Simulation summary

orthorhombic CoNiCu(100) surface in Imm2, 3.7 Å film by PBEsol → density of states within about 0.2 eV of the Fermi energy 1.328 states/eV per atom, spin polarization near the Fermi level -75.54 %, max. atomic spin moment ms 1.903 Bohr magnetons
TaSiC2, (11-20)-oriented film, about 10 Å thick (on the ordered crystal's own axes), with Hf for the outermost Ta by PBEsol → density of states within about 0.2 eV of the Fermi energy 0.306 states/eV per atom
L10-ordered MnGa by PBE → density of states within about 0.2 eV of the Fermi energy 0.470 states/eV per atom, mean Fermi speed 5.244 10⁵ m/s, spin polarization near the Fermi level -27.77 %, max. atomic spin moment ms 2.464 Bohr magnetons
orthorhombic TiMoCu2(010) surface in Pmn21, 9.6 Å film by LDA → density of states within about 0.2 eV of the Fermi energy 0.889 states/eV per atom